{"formula": "amorphous Si3N4 bearing 4.3 NH2 groups and 4.3 NH groups per square nanometer", "case": "surface N atom (bonded to 2 H and Si, and to Cl of the adsorbate; donating an H bond to N; 0.8 Å below the adsorbate-free surface's top heavy atom) beside intact adsorbed ClF3, surface coverage 0.86 nm⁻²", "xc": "r²SCAN on r²SCAN+rVV10 geometries", "remark": "one small patch, and a learned potential made the glass; the surface is metastable, as it has a lower form; at best metastable, as a reacted form is lower", "N Bader charge (ground state) [e]": -1.36, "atoms-in-molecules (AIM) charge on N with the core vacancy present and its charge counted [e]": -1.33}
{"formula": "bare Si(100) in the p(2×2) buckled-dimer reconstruction", "case": "N atom (bonded to 2 C and Sn; N-C 1.45 Å, N-Sn 2.04 Å) of intact adsorbed Sn(NMe2)4, surface coverage 0.85 nm⁻²", "xc": "r²SCAN on r²SCAN+rVV10 geometries", "remark": "at best metastable, as a reacted form is lower", "N Bader charge (ground state) [e]": -1.31, "atoms-in-molecules (AIM) charge on N with the core vacancy present and its charge counted [e]": -1.21, "Bader electrons gained by the adsorbate upon core-hole creation (overestimates the charge transfer)": 0.26}
{"formula": "2H-WSe2", "sg": "P63/mmc", "case": "nitrogen substituting for selenium adjacent to nitrogen substituting for selenium, 2H polytype, at the measured lattice, charge 0, atom: N with 3 W at 2.00 to 2.02 Å, part of the defect", "xc": "r2SCAN", "net Bader charge on N in the ground state [e]": -1.24}
{"formula": "TiN(111) covered by 2/3 ML O + 1/3 ML OH, both on the N sites that continue the bulk lattice", "case": "N atom (bonded to 2 H, and to Ti of the surface) of intact adsorbed NH2, surface coverage 1.08 nm⁻²", "xc": "r²SCAN on r²SCAN+rVV10 geometries", "remark": "an idealized termination; at best metastable, as a reacted form is lower; a bond of the surface opens", "N Bader charge (ground state) [e]": -1.34}
{"formula": "InGaZnO4 (amorphous, 6.9 surface OH per nm²)", "case": "N atom (in C8H25N4Zr; bonded to H, 2 C and Zr) of reacted Zr(NMe2)4 (turned into C8H25N4Zr (with H from the slab, on Ga and O)), surface coverage 0.86 nm⁻²", "xc": "r²SCAN on r²SCAN+rVV10 geometries", "remark": "one small patch, and a learned potential made the glass; the surface is metastable, as it has a lower form; other products may be lower", "N Bader charge (ground state) [e]": -1.20, "atoms-in-molecules (AIM) charge on N with the core vacancy present and its charge counted [e]": -1.22, "Bader electrons gained by the adsorbate upon core-hole creation (overestimates the charge transfer)": 0.12}
{"formula": "bare NiAl(110)", "case": "N atom (in C6H18N3Si; bonded to 2 C and Si) of reacted SiH(NMe2)3 (split into C6H18N3Si (on Al and Ni) and H (on Ni)), coverage 1.08 per nm²", "xc": "r²SCAN on r²SCAN+rVV10 geometries", "remark": "other products may be lower; the hole is probably overscreened in this small cell", "atoms-in-molecules (AIM) charge on N with the core vacancy present and its charge counted [e]": -1.32, "Bader electrons gained by the adsorbate upon core-hole creation (overestimates the charge transfer)": 0.63}
{"formula": "bare GaAs(110) surface", "case": "N atom (bonded to 2 C and Si, and to Ga of the surface) of intact adsorbed SiMe3(NMe2), surface coverage 0.74 nm⁻²", "xc": "r²SCAN on r²SCAN+rVV10 geometries", "N Bader charge (ground state) [e]": -1.48, "atoms-in-molecules (AIM) charge on N with the core vacancy present and its charge counted [e]": -1.31, "Bader electrons gained by the adsorbate upon core-hole creation (overestimates the charge transfer)": 0.24}
{"formula": "α-quartz SiO2", "case": "nitrogen substituting for oxygen adjacent to a sodium interstitial defect, charge 0, atom: N with 2 Si at 1.63 Å and 1 Na at 2.32 Å, part of the defect", "xc": "r2SCAN", "net Bader charge on N in the ground state [e]": -2.27}
{"formula": "wurtzite GaN", "case": "oxygen substituting for nitrogen, charge +1, atom: N with 4 Ga at 1.92 to 1.96 Å, 3.2 Å from the defect", "xc": "r2SCAN", "net Bader charge on N in the ground state [e]": -1.61, "Bader charge difference Δq of N (defective minus pristine crystal) [e]": 0.00}
{"formula": "bare AlN(10-10) surface", "case": "surface N atom (bonded to H and 3 Al; level with the adsorbate-free surface's top heavy atom) beside reacted acetic acid (split into C2H3O2 (on Al) and H (on N)), surface coverage 1.08 nm⁻²", "xc": "r²SCAN on r²SCAN+rVV10 geometries", "remark": "other products may be lower", "N Bader charge (ground state) [e]": -2.02, "atoms-in-molecules (AIM) charge on N with the core vacancy present and its charge counted [e]": -1.59}
{"formula": "bare RuAl(110) surface", "case": "N atom (bonded to 2 C and Al) of intact adsorbed Al(NMe2)3, surface coverage 1.00 nm⁻²", "xc": "r²SCAN on r²SCAN+rVV10 geometries", "N Bader charge (ground state) [e]": -1.47, "atoms-in-molecules (AIM) charge on N with the core vacancy present and its charge counted [e]": -1.30, "Bader electrons gained by the adsorbate upon core-hole creation (overestimates the charge transfer)": 0.76}
{"formula": "rutile GeO2", "case": "nitrogen substituting for oxygen adjacent to a hydrogen interstitial defect, charge 0, atom: N with 1 H at 1.02 Å, 3 Ge at 1.92 to 1.93 Å and 1 O at 2.49 Å, part of the defect", "xc": "r2SCAN", "net Bader charge on N in the ground state [e]": -1.50}
{"formula": "Mo(110) (clean surface)", "case": "N atom (in C6H16NSi; bonded to 2 C and Si) of reacted SiH3(NiPr2) (split into C6H16NSi (on Mo) and H (on Mo)), surface coverage 0.89 nm⁻²", "xc": "r²SCAN on r²SCAN+rVV10 geometries", "remark": "other products may be lower", "N Bader charge (ground state) [e]": -1.55, "atoms-in-molecules (AIM) charge on N with the core vacancy present and its charge counted [e]": -1.35, "Bader electrons gained by the adsorbate upon core-hole creation (overestimates the charge transfer)": 0.66}
{"formula": "HfZrO4", "sg": "Pc", "case": "interstitial N, polar orthorhombic phase, Hf and Zr in alternate (001) planes, charge +3, atom: N with 3 O at 1.43 Å, 2 Hf at 2.26 to 2.38 Å and 1 Zr at 2.93 Å, part of the defect", "xc": "r2SCAN", "net Bader charge on N in the ground state [e]": 0.34}
{"formula": "Cu(111) (clean surface)", "case": "N atom (bonded to 2 C and Si; one of 3 alike) of intact adsorbed SiH(NMe2)3, surface coverage 1.14 nm⁻²", "xc": "r²SCAN on r²SCAN+rVV10 geometries", "N Bader charge (ground state) [e]": -1.57}
{"formula": "bare CoSi2(111), ending in a Si-Co-Si trilayer", "case": "N atom (bonded to 2 C and Ta, and to Si of the surface) of intact adsorbed Ta(NMe2)5, coverage 0.91 per nm²", "xc": "r²SCAN on r²SCAN+rVV10 geometries", "remark": "at best metastable, as a reacted form is lower", "N Bader charge (ground state) [e]": -1.43, "atoms-in-molecules (AIM) charge on N with the core vacancy present and its charge counted [e]": -1.29, "Bader electrons gained by the adsorbate upon core-hole creation (overestimates the charge transfer)": 0.42}